1. HCl on fluorinated bixbyite Y$_2$O$_3$(111) (3.1 bridging F/nm²), coverage 0.52 per nm², intact: ωB97M-V//r2SCAN+rVV10 (remark: not checked against measurements; at best metastable, as a reacted form is lower in r2SCAN+rVV10) adsorbate binding energy E$_b$ (more negative = stronger binding) -0.40 eV